TASK on r2SCAN+rVV10 geometries predicts that the TiN/o-Hf0.5Zr0.5O2/TiN stack in short circuit ((001)-oriented Pca2_1 film, Ti-terminated (111) electrodes) (8 cation planes thick, ordered alloy, rock-salt TiN strained to fit the film, abrupt single-domain model, polarization counted from cubic fluorite, with Nb in place of the metal of the electrode's first plane at its top interface) (remark: not checked against measurements; such voltages were far off in lab checks, mostly with the wrong sign) has a built-in voltage (top electron barrier minus bottom, at zero displacement field) of 0.80 V.